Computed values

Task: estimate the r2SCAN+rVV10 with HSE06 band edges result for the Ru(0001)/monolayer SnO junction (remark: this method failed a lab check: a barrier's change between two contacts, against spectra).
Answer: electron barrier height 1.696 eV and hole barrier height 2.292 eV